First-principles data

Task: estimate the PET-OMat-S (machine-learned potential) result for Cs2RuClBr5 [I4mm].
Answer: compression modulus 8 GPa

Q: What does N12 give for cubic InIrTiSr [F-43m] (remark: doubtful)?
A: The electron effective mass is 1.30 mₑ.